Sr2MgAlIn2 (Cm, No. 8), +1.5% strain applied along the [010] axis; PBEsol (remark: without LO-TO splitting); top zone-centre optical mode: 232 cm⁻¹